Task: estimate the r2SCAN result for a (111) slab of CuNi₁₂VZn₂ (space group I4/mmm) (remark: on (111), next to Ni and V).
Answer: kinetic barrier to dissociative adsorption of N₂ gas with the r2SCAN meta-GGA 0.30 eV, ΔE‡_diss(N₂*, r²SCAN) 0.96 eV, r2SCAN saddle-point energy for N₂ dissociation 0.30 eV and adsorption energy ΔE_ads of N₂ dissociated into neighboring fragments, calculated with r2SCAN -1.68 eV

Q: What does r2SCAN give for a (010) slab of thorium monosilicide (space group Cmcm) (remark: on (010))?
A: The kinetic barrier to dissociative adsorption of N₂ gas with the r2SCAN meta-GGA is 0.00 eV.

Task: estimate the r2SCAN result for a (105) slab of Al₄Lu (space group Imma) (remark: on (105), next to Al and Lu).
Answer: kinetic barrier to dissociative adsorption of N₂ gas with the r2SCAN meta-GGA 0.60 eV, ΔE‡_diss(N₂*, r²SCAN) 0.19 eV and adsorption energy ΔE_ads of N₂ dissociated into neighboring fragments, calculated with r2SCAN -2.98 eV

Task: estimate the r2SCAN result for a (201) slab of GeSi₅Ti₃ (space group C2) (remark: on (201), next to Si and Ti).
Answer: kinetic barrier to dissociative adsorption of N₂ gas with the r2SCAN meta-GGA 0.11 eV, ΔE‡_diss(N₂*, r²SCAN) 0.77 eV and adsorption energy ΔE_ads of N₂ dissociated into neighboring fragments, calculated with r2SCAN -1.38 eV

Task: estimate the r2SCAN result for a (013) slab of La₂Si₃ (space group Imm2) (remark: on the LaSi side of (013), with the saddle 0.12 eV below the gas).
Answer: kinetic barrier to dissociative adsorption of N₂ gas with the r2SCAN meta-GGA 0.00 eV

Q: What does r2SCAN give for a (001) slab of B₃CrMn₇Si₂ (space group Pmmn) (remark: on the Mn side of (001), nearest to Mn)?
A: The kinetic barrier to dissociative adsorption of N₂ gas with the r2SCAN meta-GGA is 0.00 eV.

Task: estimate the r2SCAN result for a (001) slab of Ga₄TmZr (space group I-4m2) (remark: on the Tm side of (001)).
Answer: kinetic barrier to dissociative adsorption of N₂ gas with the r2SCAN meta-GGA 0.00 eV

Task: estimate the r2SCAN result for the (11-20) surface of ScRu3Al2 (space group P-3m1) (remark: on (11−20), with the saddle 0.36 eV below the gas).
Answer: kinetic barrier to dissociative adsorption of N₂ gas with the r2SCAN meta-GGA 0.00 eV